{"formula": "polycrystalline fcc Rh interconnect line with no liner", "case": "trench twice as deep as wide, 295 K, diffuse walls, grains as long as the conductor is wide", "xc": "r2SCAN + a Boltzmann-Landauer line model", "remark": "not checked against measurements; some of the line model's inputs missed their lab checks; the comparison may favor copper; the functionals differ widely on the bulk resistivity", "resistance relative to a 1 nm-lined Cu line at a trench width of 10 nm": 0.867, "resistance relative to a 1 nm-lined Cu line at a trench width of 20 nm": 1.28, "resistance relative to a 1 nm-lined Cu line at a trench width of 50 nm": 1.82}